Calculated properties

Within DFT-PBEsol, ordered CdS0.25Te0.75 (space group Pmm2) (remark: doubtful) is found to have an atomic volume of 32 Å³ per atom.

Within DFT-PBE, fcc Cu (+3% biaxial strain in (110), no Poisson relaxation) (remark: doubtful) is found to have an energy difference ΔE with respect to the unstrained lattice of 18.55 meV per atom.

Cd2Hg5Se7 (space group R3m) was studied in PET-MAD-S 1.6 (machine-learned potential), where its c44 equals 11.18 GPa, its Poisson's ratio ν_H in the Hill approximation equals 0.372, its longitudinal acoustic velocity (polycrystalline average) equals 2.995 km/s, its polycrystalline shear wave velocity equals 1.354 km/s and its elastic Debye temperature θ_D equals 147.0 K.

Within DFT-PBE, Ta2NbGe6 (space group C222) is found to have an atomic volume of 16 Å³ per atom.

Within PBE0@PBE, a sheet of SnGeHf2O6 (+1% biaxial strain in its plane) is found to have a theoretical smallest valence-to-conduction band gap at the same k-point of 5.405 eV.

Within MACE-MPA-0 (machine-learned potential), Cd2Zn6S5Se3 (space group P3m1) (+1.5% biaxial strain in the (11-20) plane) is found to have an energy difference ΔE with respect to the unstrained lattice of 3.309 meV per atom and a mean biaxial stress (tension positive) of 1.534 GPa.

LaAlH6 (space group R-3m) was studied in MACE-MPA-0+D3(BJ) (machine-learned potential), where its wavenumber of the lowest-lying optical phonon at the Brillouin zone centre (negative if imaginary) equals -277.6 cm-1.

WMo3O8 (space group P-6m2) (+1% uniaxial strain along [1-100]) was studied in DFT (LDA), where its conduction-band effective mass equals 0.64 mₑ.

Within DFT-PBEsol, MnO (space group R-3m) ([11-20] axis strained uniaxially by +1%) is found to have a theoretical energy band gap of 0.8 eV. In experiments on unstrained MnO (manganosite, Fm-3m), the band gap is 3.6 eV.

Within rev-vdW-DF2, Pd3P2S8 (space group P-3m1) ((0001) in-plane biaxial strain of -1.5%) is found to have a harmonic average of the effective mass of holes over crystal directions of 1.105 mₑ.

CoFe (space group Pm-3m) ([111] axis strained uniaxially by +2%) was studied in DFT-PBEsol, where its wavenumber of the lowest-lying optical phonon at the Brillouin zone centre (negative if imaginary) equals 233.3 cm-1.

Within DFT-PBE, SnReS2Se2 (space group P3m1) is found to have a magnetization M of 0.1 μB/atom.